{"formula": "fluorinated bixbyite Y2O3(111), with 3.1 F per nm²", "case": "reaction Y* + 3 F* + 3 Al(CH3)3(g) → Y vacancy + Y(CH3)3(g) + 3 AlF(CH3)2(g) at a top Y atom (originally bonded to 3 O and 3 F), 1.94 nm² cell", "xc": "ωB97M-V//r²SCAN+rVV10", "remark": "r2SCAN+rVV10 missed its lab check on which materials etch", "ΔE_rxn per atom removed (overall reaction) [eV]": 10.86}
{"formula": "Y3Ni7B2", "sg": "P63/mmc", "measured": "a = 5.128, c = 14.343 Å (298 K)", "xc": "r2SCAN", "cell length a [angstrom]": 5.061, "unit-cell parameter c [angstrom]": 14.191}
{"formula": "HN(CH3)2 adsorbed on the Co(0001) surface", "xc": "r²SCAN+rVV10//rev-vdW-DF2", "remark": "the same calculation in rev-vdW-DF2 missed its lab check on binding energies", "Gibbs adsorption energy within the harmonic approximation at 200 °C and 10 Pa [eV]": 0.05, "Gibbs adsorption energy within the harmonic approximation at 300 °C and 10 Pa [eV]": 0.30, "Gibbs adsorption energy within the harmonic approximation at 400 °C and 10 Pa [eV]": 0.55}
{"formula": "the reaction BH2OH* → BHOH* + H* on Mo(321)", "xc": "harmonic transition-state theory on optB88-vdW//rev-vdW-DF2", "remark": "the same calculation in rev-vdW-DF2 missed its lab check on barriers", "log10 k_fwd (s⁻¹) at 200 °C": 11.1, "log10 k_fwd (s⁻¹) at 300 °C": 11.5, "log10 k_fwd (s⁻¹) at 400 °C": 11.8, "log10 of the reverse reaction rate per site in s⁻¹ at unit coverages and 300 °C": 6.2, "log10 of the reaction probability per incident gas molecule at 300 °C": 0.0}
{"formula": "a-InGaZnO4 obtained at a quenching rate of 270 K ps⁻¹", "case": "Zn atom (bonded to 5 O at 1.92 to 2.24 Å), quenched sample no. 3, free of defects", "xc": "LAK on r²SCAN geometries", "remark": "such values missed their lab check; a learned potential made the glass", "⁶⁷Zn quadrupolar coupling constant C_Q [MHz]": -26.4}
{"formula": "CuAu-ordered Ga0.5Al0.5As", "case": "point defect Si_Ga, ordered alloy, at the chemical-potential limit that minimizes the defect formation energy, μ_Si = 0 eV and μ_Ga = -0.66 eV referenced to the elements", "xc": "r²SCAN with HSE06 band edges", "remark": "not checked against measurements", "defect formation energy ΔH_D,q (q = +1, E_F = E_V) [eV]": -0.54, "defect formation energy ΔH_D,q (q = -1, E_F = E_V) [eV]": 3.28, "formation energy for E_F in the middle of the band gap [eV]": 0.38}
{"formula": "hydroxylated α-Al2O3(0001) slab with 15.3 bridging OH per nm² of surface", "case": "ordered monolayer of the silanetriol C11H26O3Si (O-H* + R-Si(OH)3 → O-Si(OH)2R* + H2O, R = undecyl), areal density 3.41 nm⁻², 2-molecule supercell", "xc": "rev-vdW-DF2", "remark": "the silanes aren't cross-linked", "number of gauche defects in the chains [per cell]": 0, "average number of bonds to the surface [per molecule]": 1, "average adsorbate–substrate bond length d(Si–O) [angstrom]": 1.67}
{"formula": "clean Si(001)-2×1", "case": "band of the Ge-Si stretch of SiH2 bonded to C and Ge (one mode per cell) at the reacting site after the step SiH3CH3(g) → SiH2CH3* + H* (at neighbouring atoms of two dimers in one row (bare Si and bare Ge)), 2.4 nm² cell", "xc": "PBEsol", "remark": "not checked against measurements; the product may have lower forms", "IR intensity per cell from the dynamic dipole normal to the surface [km/mol]": 0.1}
{"formula": "methyl-terminated amorphous SiO2 with residual OH (2.8 Si-CH3 and 1.4 OH per nm²), a model of SiOCH", "case": "reaction O-H* + AlMe2(OiPr) → O-AlMe(OiPr)* + CH4 (AlMe2(OiPr) = isopropoxodimethylaluminium), 1.45 nm² surface unit cell, gas-phase pressure of 10 Pa", "xc": "transition-state theory on rev-vdW-DF2//r²SCAN+rVV10", "remark": "this method missed its lab check on sticking probabilities; one patch of a glass that a learned potential made; the slab may have a lower form; with estimated vibrations", "log10 of the net rate per site in s⁻¹ at 150 °C, for this reaction in the absence of competing ones": 1.2, "log10 of the net rate per site in s⁻¹ at 250 °C, for this reaction in the absence of competing ones": 0.0, "log10 of the net rate per site in s⁻¹ at 350 °C, for this reaction in the absence of competing ones": -0.8, "log10 of the net rate per site in s⁻¹ at 450 °C, for this reaction in the absence of competing ones": -1.3}
{"formula": "Pt", "sg": "Fm-3m", "case": "H migration by the interstitial mechanism, no tunneling", "xc": "r²SCAN + harmonic transition-state theory", "remark": "this method missed its lab check on activation energies; run without spin, though r2SCAN would give the crystal moments; rough, as the barrier is comparable to kT", "base-10 logarithm of the diffusivity D (m²/s) at 100 °C": -8.0, "base-10 logarithm of the diffusivity D (m²/s) at 400 °C": -7.6, "base-10 logarithm of the diffusivity D (m²/s) at 800 °C": -7.4, "activation energy for diffusion from the Arrhenius slope at 400 °C [eV]": 0.06, "log₁₀[D₀/(m² s⁻¹)] at 400 °C": -7.1}
{"formula": "gas-phase DEA pathway of FeBr(CO)3 with FeBr(CO)2⁻ as the ionic fragment and CO as the neutral fragment", "xc": "ωB97M-V//ωB97X-D3(BJ)", "remark": "not checked against measurements; the double hybrid and the other functionals disagree; a ground state's spin is unsure; spin-contaminated", "thermodynamic energy threshold E_thr at 0 K [eV]": -1.32}
{"formula": "bare Ru(0001)", "case": "reaction Hf(NMe2)4 → C8H23HfN4* + H* (by C-H scission; Hf(NMe2)4 = tetrakis(dimethylamido)hafnium) at a full inhibitor layer of acetylacetone (enol) (bound by Hacac → C5H7O2* + ½ H2; 2.5 per nm²), less one molecule per cell,, 1.57 nm² cell, gas at 10 Pa", "xc": "transition-state theory on rev-vdW-DF2//r²SCAN+rVV10", "remark": "not checked against measurements; with estimated vibrations", "log k (base 10, k in s⁻¹) for the surface reaction from the adsorbed state at 250 °C": 4.9}
{"formula": "amorphous indium gallium oxide with an atomic In:Ga ratio of 1:1", "case": "O atom (bonded to 2 In and 2 Ga; 3.49 Å from the defect) at interstitial H (charge -1; as a hydroxyl; nearest metals Ga at 2.5 Å, Ga at 2.5 Å, Ga at 2.5 Å, In at 2.5 Å and Ga at 3.1 Å)", "xc": "r2SCAN", "remark": "not checked against measurements; a learned potential made the glass; metals trap two of the electrons, and in HSE06 such forms are almost never as stable as charge +1; includes a lasting rearrangement of the glass; without the cell's charged background, about 0.2 eV higher per unit of positive charge; with the core hole its sign may differ", "O 1s binding energy shift in the initial-state approximation, relative to the O mean in the pristine film [eV]": 0.25, "defect-induced initial-state shift in the O 1s binding energy of the same atom [eV]": -0.23}
{"formula": "EtSH adsorbed on bare wurtzite ZnO(10-10)", "case": "coverage 0.75 per nm², reacted: split into C2H5S (on Zn) and H (on O), 1 S-H bond opened", "xc": "ωB97M-V//r²SCAN+rVV10", "remark": "not checked against measurements; other products may be lower", "energy change on reactive adsorption of the gas-phase molecule (negative if exothermic) [eV]": -1.70}
{"formula": "reaction Rh(Me-amd)(CO)* → Rh(CO)* + Me-amd* on Rh(111)", "case": "Me-amd: N,N'-dimethylacetamidinate", "xc": "r²SCAN+rVV10//rev-vdW-DF2", "remark": "the same calculation in rev-vdW-DF2 missed its lab check; the slab's lower magnetic state isn't used", "activation barrier relative to the adsorbed reactant [eV]": 0.62}
{"formula": "Zr", "sg": "P63/mmc", "case": "O–vacancy complex, O at a site neighboring 5 Zr", "xc": "r2SCAN", "remark": "not checked against measurements; a site further from the vacancy may bind it more", "ZPE-uncorrected E_bind(O_i–vacancy) with attraction taken as positive [eV]": -0.01, "vacancy trapping energy of interstitial oxygen with zero-point correction (positive when trapping is favorable) [eV]": -0.01}
{"formula": "gaseous nHexNH2", "case": "name: hexylamine", "xc": "ωB97M-V//ωB97X-D3(BJ)", "energy change of the cation on relaxation from the neutral geometry [eV]": -0.80}
{"formula": "oxygen vacancy in amorphous In–Zn–O (In:Zn = 2:1)", "case": "simulation cell of 168 atoms, sample ID 4, Fermi level at the conduction band bottom, energies vs. ½O2", "xc": "DD-PBE0", "remark": "a learned potential made the glass; not checked against measurements", "lowest defect formation energy over all sites, charge state +2 [eV]": 1.78, "lowest defect formation energy over all sites, charge state 0 [eV]": 2.48}
{"formula": "α-Ta", "case": "point defect B_i, at the global minimum of its migration energy profile", "xc": "RPBE", "remark": "the same calculation in PBEsol missed its lab check", "lowest principal value of the force dipole tensor (positive when it dilates the crystal) [eV]": 8.8, "P_2, elastic dipole tensor eigenvalue with P_1 ≤ P_2 ≤ P_3 (positive for expansion) [eV]": 8.8, "maximum eigenvalue of the elastic dipole tensor P_ij (positive = expansive) [eV]": 18.2}
{"formula": "β-Ga2O3", "sg": "C2/m", "case": "C on O's site, on the O site with 3 Ga neighbours at a mean 1.87 Å, net spin 0 μB at charge 0 and 1 μB at charge -1", "xc": "r2SCAN", "remark": "one vibration describes it poorly; such values missed their lab check", "S_HR in charge state 0, from the geometry of charge state -1": 21, "effective phonon frequency ħΩ for charge state 0 in the 0/-1 configuration coordinate diagram [meV]": 63, "effective phonon frequency ħΩ for charge state -1 in the 0/-1 configuration coordinate diagram [meV]": 35}
{"formula": "regular Zn-O bond near the a-HfO2/a-InGaZn4O7 interface", "case": "1.9 Å into the amorphous InGaZn4O7 from interface 2, total charge 0, reaction: Zn-O + H2O → Zn-OH + H-O", "xc": "r²SCAN+rVV10 + transition-state theory with a kT/h prefactor", "remark": "one path at one site in one model; not checked against measurements", "log10 of the ZPE-corrected forward rate constant in s⁻¹ at 125 °C": 2.4, "log10 of the ZPE-corrected forward rate constant in s⁻¹ at 400 °C": 6.9, "zero-point-corrected log10 of the reverse reaction rate in s⁻¹ at 125 °C": 8.3, "zero-point-corrected log10 of the reverse reaction rate in s⁻¹ at 400 °C": 10.4}
{"formula": "a-Al2O3/a-SiO2 stack", "case": "Al atom (bonded to 4 O at 1.75 to 1.85 Å; 3.6 Å from the defect's centre; 1.5 Å into the amorphous Al2O3 from the interface) at interstitial H (charge +1; 4.0 Å into the amorphous Al2O3 from the interface) in a stack", "xc": "PBEsol ΔSCF on HSE06 geometries", "remark": "atoms' shifts narrowly missed their lab check; one small model of the interface; the frozen core made Al's shifts 12% off in test molecules", "Al 2p CLS vs. mean BE inside defect-free a-Al2O3 [eV]": 1.09, "Al 2p initial-state shift with respect to the average binding energy in the interior of the amorphous Al2O3 without the defect [eV]": 1.02, "screening contribution to the Al 2p binding-energy shift with respect to the average inside the a-Al2O3 without the defect [eV]": 0.07}
{"formula": "HfZrO4", "sg": "Cmmm", "case": "Al on Hf's site", "xc": "r2SCAN", "remark": "this charge state isn't settled", "Bader charge of the Al atom in charge state +2 [e]": 2.60, "Bader charge of the Al atom in charge state -1 [e]": 2.60}
{"formula": "loss of one Br atom from adsorbed WOBr4 to the W(110) surface, leaving WOBr3* and Br*", "xc": "harmonic transition-state theory on rev-vdW-DF2", "remark": "this method missed its lab check on barriers; a bond is so stretched that an adsorbate may be little more than its pieces; no saddle, as the path falls straight to the products; a reactant or product has no intact minimum", "log10 of the reverse reaction rate per site in s⁻¹ at unit coverages and 300 °C": 2.4}